First-principles data

InBaN (C2/m) / r2SCAN+rVV10 / mean Bader charge (Ba) 1.29 e / mean Bader charge (In) -0.59 e / mean Bader charge (N) -0.70 e
C20H14Cl2 (P21/c) / r2SCAN+rVV10 / mean Bader charge (C) -0.01 e / mean Bader charge (H) 0.05 e / mean Bader charge (Cl) -0.27 e